* CrSBr (Pmmn), start: r²SCAN: spin-polarised G0W0@r²SCAN (with PBE+U's spin-orbit coupling added) G0W0 quasiparticle band gap including spin-orbit coupling (r2SCAN starting point) 1.96 eV, energy separation between spin-up and spin-down conduction band minima from single-shot GW on r2SCAN with SOC 0.84 eV, E(lowest empty d) − E_CBM (G₀W₀/r²SCAN + SOC) 0.00 eV